When the lithium iron fluoride LiFe$_{2}$F$_{7}$ [I2$_{1}$2$_{1}$2$_{1}$, no. 24] is calculated with r2SCAN+U, the calculated minimum direct band gap is 2.91 eV. When KTl2CuO2 [Pnnm] is calculated with HSE06, the calculated minimum direct band gap is 1.18 eV.